PBEsol + Kubo-Greenwood run on molybdenum silicide MoSi2 in I4/mmm, no. 139, antisite mixing between the sublattices, long-range order 0.50, with 1 for full order and 0 for random, initialized ferromagnetically, frozen ions, averaged over crystal directions (remark: not checked against measurements; the true value may be far higher, owing to localization; the host has few or slow carriers, so it may be off severalfold; run without spin, though such a defect may be magnetic; the lattice partly rebuilt itself on relaxing; a cell changed shape, which a film might not allow; relaxed without spin) finished: residual resistivity of one spin channel alone (spin parallel to the starting moments) = 570 μΩ cm, residual resistivity of one spin channel alone (spin antiparallel to the starting moments) = 570 μΩ cm